DFT results

| Compound | Symmetry | Case | Method | Remark | Result |
|---|---|---|---|---|---|
| a-Si<sub>3</sub>N<sub>4</sub> surface bearing 4.3 NH<sub>2</sub> groups and 4.3 NH groups per nm² | - | reaction [C2H2N3]* + Ru(EtCp)2 → EtCp* + [C2H2N3]Ru(EtCp) (Ru(EtCp)2 = bis(ethylcyclopentadienyl)ruthenium) at a full inhibitor layer of 1,2,4-triazole (bound by triazole + NH2* → C2H2N3* + NH3; 3.4 per nm²), supercell area 1.16 nm², p<sub>gas</sub> = 10 Pa | transition-state theory on optB88-vdW//r2SCAN+rVV10 | not checked against measurements; from a constrained structure, not a true saddle; its edge-sharing tetrahedra may be unusually reactive; one patch of a glass that a learned potential made; the slab has a lower form; with estimated vibrations | lg(k/s⁻¹) for the reaction starting from the adsorbed state, 250 °C -32.1 |
| gaseous TiOI2 | - | name: diiodooxotitanium | ωB97M-V without VV10//ωB97X-D3(BJ) | not checked against measurements | mean static electronic polarizability ⟨α⟩ 16.1 Å^3 |
| C | Fd-3m | Hg on C's site, in its lowest form at each charge | DD-r2SCAN | the spin is unsure | (+1/0) CTL above the VBM 1.92 eV; pressure coefficient of the energy separation from the VBM up to the (+1/0) level 2 meV/GPa; pressure derivative of the (+1/0) level depth below the conduction-band minimum 3 meV/GPa |
| reactant complex of the gas-phase insertion NbH3Cp2 + SiH2 → NbH2(SiH3)Cp2 | - | multiplicity = 1 | ωB97X-D3(BJ) | - | length of the Nb–H bond that is cleaved in the reaction 1.83 Å; Nb-H Mayer bond order (bond broken by the reaction) 0.55; d(Nb–Si) for the bond formed by the reaction 3.11 Å; Nb–Si Mayer BO (bond made in the reaction) 0.48; d(Si–H) for the bond formed by the reaction 1.73 Å; Si–H Mayer BO (bond made in the reaction) 0.39 |
| amorphous HfO<sub>2</sub> surface with an OH density of 6.7 nm⁻² | - | reaction [C11H19O2]* + HfCp(NMe2)3 → NMe2* + [C11H19O2]Hf(C5H5)(NMe2)2* (HfCp(NMe2)3 = (cyclopentadienyl)tris(dimethylamido)hafnium) at a full inhibitor layer of 2,2,6,6-tetramethyl-3,5-heptanedione (enol) (bound by Hthd + OH* → C11H19O2* + H2O; 1.7 per nm²), less one molecule per cell,, 1.19 nm² supercell | r2SCAN+rVV10 | not checked against measurements; from a constrained structure, not a true saddle; one patch of a glass that a learned potential made | saddle-point energy relative to the isolated reactants 1.49 eV; transition-state energy relative to the adsorbed state 2.63 eV |
| dissociative electron attachment to gas-phase GeCl<sub>2</sub>(OH)<sub>2</sub> yielding GeCl(OH)<sub>2</sub>⁻ + Cl | - | - | ωB97M-V//ωB97X-D3(BJ) | not checked against measurements | 0 K thermochemical limit for the reaction 0.84 eV |
| a-In–Ga–Zn–O with cation ratio In:Ga:Zn = 1:3:2 | - | H atom (of a hydroxyl; nearest O at 0.975 and 2.14 Å; its O has Ga at 1.90 Å (which has 4 O), Zn at 2.00 Å (4 O)) at an O vacancy holding two H (charge +2; as one H on metal and a hydroxyl; the missing O was bonded to 2 Ga and 1 Zn; nearest metals Ga at 1.9 Å, Ga at 2.0 Å, Zn at 2.9 Å, Ga at 3.3 Å and Ga at 3.3 Å) | LAK on r2SCAN geometries | such values missed their lab check, which had only other elements; a learned potential made the glass | quadrupolar coupling C_Q(²H) 0.266 MHz; η (EFG) 0.07 |
| Si | - | N<sub>Si</sub> | r2SCAN with HSE06 band edges | a further charge may be stable; this method missed its lab check | most positive stable charge state 0.00 e; lowest stable charge state -1 e |